First-principles data

r2SCAN+U and HSE06 predicts that FeO3Ti (P1, no. 1) (remark: signs depend on the cell's orientation) has a piezoelectric charge coefficient d21 of -0.3 pC/N, a piezoelectric charge coefficient d22 of 1.4 pC/N, a piezoelectric charge coefficient d23 of -0.8 pC/N, a piezoelectric charge coefficient d24 of 0.8 pC/N, a piezoelectric charge coefficient d25 of 0.3 pC/N and a piezoelectric charge coefficient d26 of 2.1 pC/N.
r2SCAN+U and HSE06 gives LaCrSbO6 (Cc) (remark: signs depend on the cell's orientation) a piezoelectric charge coefficient d11 of -3.0 pC/N, a piezoelectric charge coefficient d12 of 1.0 pC/N, a piezoelectric charge coefficient d13 of -1.3 pC/N, a piezoelectric charge coefficient d15 of -2.6 pC/N, a piezoelectric charge coefficient d24 of 2.1 pC/N and a piezoelectric charge coefficient d26 of -3.2 pC/N.
r2SCAN and HSE06 gives MgMnS2 (R3m) (remark: signs depend on the cell's orientation) a piezoelectric charge coefficient d15 of 5.5 pC/N, a piezoelectric charge coefficient d22 of 3.2 pC/N, a piezoelectric charge coefficient d31 of 2.3 pC/N and a piezoelectric charge coefficient d33 of -4.7 pC/N.
DFT (r2SCAN) predicts that Ba3O9Y4 (R32, no. 155) (remark: signs depend on the cell's orientation) has a piezoelectric charge coefficient d11 of -0.4 pC/N and a piezoelectric charge coefficient d14 of 4.8 pC/N.